Calculated properties

Within r2SCAN, a defect pair of a vacant arsenic site and tin replacing gallium in zinc-blende GaAs (space group F-43m) (defect charge of +2) (remark: such values missed their lab check, which had only other elements; one k-point can split like atoms by about 0.3 eV) is found to have an initial-state Ga 2p binding-energy shift from the perfect crystal (mean over 2 atoms 3.2 Å from the defect's centre) of 1.03 eV and an initial-state Ga 2p binding-energy shift from the perfect crystal (one atom 3.3 Å from the defect's centre) of 1.08 eV.